First-principles data

[r2SCAN+rVV10] Li2LaSe2 (space group P-3m1): density = 4.68 g/cm3, formation energy with respect to competing phases = 13 meV atom⁻¹, E_coh per atom = 4.32 eV atom⁻¹, DOS at the Fermi level = 0.20 per eV per atom